DFT (PBEsol) run on 2H-tungsten diselenide, (H_i + Ta_W) complex, 2H, lattice fixed at experiment, q = 0, C2v finished: interatomic distance d_H–W from the defect H, averaged over 2 adjacent W atoms = 1.896 Å